{"formula": "RhPt₄SnP", "sg": "P4/mmm", "xc": "GGA-PBEsol", "formation enthalpy [eV per atom]": -0.45}
{"formula": "Cd₃W₄Se₈Br₆", "sg": "P312", "xc": "r2SCAN+rVV10", "formation enthalpy [eV per atom]": -0.78}
{"formula": "Zr3NiN", "sg": "Cmcm", "xc": "r2SCAN+rVV10", "formation enthalpy [eV per atom]": -1.08}
{"formula": "VReO₆", "sg": "C2", "xc": "HSE", "formation enthalpy [eV per atom]": -1.80}
{"formula": "Hf₂TiN₂Cl₂", "sg": "R3m", "xc": "r2SCAN+rVV10", "formation enthalpy [eV per atom]": -1.84}
{"formula": "Li₂SbAsTe₄", "sg": "Cm", "xc": "r2SCAN+rVV10", "formation enthalpy [eV per atom]": -0.44}
{"formula": "LiMgNiBe₃", "sg": "R3m", "xc": "r²SCAN", "formation enthalpy [eV per atom]": -0.07}
{"formula": "Y₂GeI₂", "sg": "R3̄m", "xc": "HSE06+D3", "formation enthalpy [eV per atom]": -1.45}
{"formula": "BGO (Bi₄Ge₃O₁₂)", "xc": "r²SCAN", "formation enthalpy [eV per atom]": -1.60}
{"formula": "Cs₂Y₂W₃O₁₃", "sg": "C2/c", "xc": "r²SCAN", "formation enthalpy [eV per atom]": -2.73}
{"formula": "NbOsB₃", "sg": "Cmcm", "xc": "r²SCAN", "formation enthalpy [eV per atom]": -0.47}
{"formula": "Ta₂Te", "sg": "P4/mmm", "xc": "r2SCAN+D4", "formation enthalpy [eV per atom]": -0.25}
{"formula": "Cs₃Sn₂Br₉", "sg": "Pnma", "case": "spin polarization neglected", "xc": "r2SCAN+rVV10", "formation enthalpy [eV per atom]": -1.41}
{"formula": "NaNiCu₃As₂", "sg": "R3m", "xc": "r²SCAN", "formation enthalpy [eV per atom]": -0.19}
{"formula": "SbPSe3", "sg": "P3", "xc": "r²SCAN", "formation enthalpy [eV per atom]": -0.11}
{"formula": "La₃B₂N₃", "sg": "P2/m", "xc": "GGA-PBEsol", "formation enthalpy [eV per atom]": -1.17}
{"formula": "TiVCN", "sg": "R3m", "xc": "r²SCAN", "formation enthalpy [eV per atom]": -1.18}
{"formula": "Rb₂CuRhBr₆", "sg": "I4", "xc": "r2SCAN+rVV10", "formation enthalpy [eV per atom]": -1.09}
{"formula": "Li₂Cd₂W₂O₉", "sg": "P3̄c1", "xc": "r²SCAN", "formation enthalpy [eV per atom]": -2.08}
{"formula": "In₂SeS₂", "sg": "I4₁md", "xc": "r2SCAN+rVV10", "formation enthalpy [eV per atom]": -0.67}
{"formula": "AcTeSe", "sg": "P4/nmm", "xc": "r²SCAN", "formation enthalpy [eV per atom]": -1.88}
{"formula": "K2VO2N", "sg": "Cmce", "xc": "r2SCAN+rVV10", "formation enthalpy [eV per atom]": -1.96}
{"formula": "Nb3C2Se2", "sg": "R-3m", "xc": "optB86b-vdW", "formation enthalpy [eV per atom]": -0.75}
{"formula": "Y₂Al₂O₅Cl₂", "sg": "I4/mmm", "xc": "r2SCAN+D4", "formation enthalpy [eV per atom]": -3.27}